| crystal | case | method | remark | ⟨ICOHP⟩ of intact Ir–Ir back bonds, before modification, surface Ir sites taking up 1 added N [eV] | post-modification mean ICOHP of surviving Ir-Ir back bonds at surface Ir bonded to 1 added N [eV] |
|---|---|---|---|---|---|
| Ir(100) + 3.4 N/nm² (adsorbed on the bare surface) | 1.18 nm² cell | r2SCAN+rVV10 | a rebuilt layer, which a real surface needn't reach; from a provisional projection | -1.62 | -1.36 |